First-principles data

Ge-centred dangling bond with O₂Ge back-bonds near the interface of GeO2 on Ge(001), model #2, 1.1 Å into the amorphous GeO2 from interface 1, total charge 0, reaction: Ge• + H2 → Ge-H + H by HSE06 (remark: one path at one site in one model; the products have a lower arrangement; not checked against measurements) -> ETS − EFS 0.03 eV, reaction energy (negative = exothermic) 1.24 eV
an O vacancy near the interface of amorphous Al2O3 on amorphous In3GaZn2O8, 0.6 Å into the amorphous In3GaZn2O8 from interface 2, total charge +1, reaction: H in the O vacancy → the vacancy + H on a nearby anion by HISS (remark: one path at one site in one model; the products have a lower arrangement; not checked against measurements) -> ETS − EFS 0.87 eV, reaction energy (negative = exothermic) 0.98 eV
As_2O≡Ga• centre near the interface of Al2O3 on Ga-terminated GaAs(001), 0.8 Å into the GaAs from interface 1, the upper cation-terminated (001) face of GaAs against Al2O3, total charge 0, reaction: Ga-H + H′2 → Ga-H′ + HH′ by HSE06 (remark: one path at one site in one model; a doubtful saddle; no saddle lies above both ends; not checked against measurements) -> ETS − EFS 0.95 eV
host-network oxygen near the interface of a-InGaZn4O7 covered by a-Al2O3, 3.7 Å into the amorphous InGaZn4O7 from interface 1, total charge +1, reaction: O-H → H on another O, sought towards the channel's middle by HSE06 (remark: one path at one site in one model; not checked against measurements) -> ETS − EFS 0.16 eV